Within GGA-PBEsol, a substitutional As impurity at the Si site (As_Si) in NbWCSi (Pmm2) (sublattice concentration 1/8) is found to have a unit-cell parameter a of 2.856 Å, a b lattice parameter of 2.873 Å, a c-axis lattice parameter of 6.537 Å, a ⟨d⟩ from the doped site to its 10 NNs of 2.813 Å and a volume change per atom of 0.250 %.